r²SCAN gives tetragonal Li6PdBr8 [I4/mmm, no. 139] (no spin) a density ρ of 3.95 g/cm³ and a cohesive energy Ec of 3.06 eV atom⁻¹.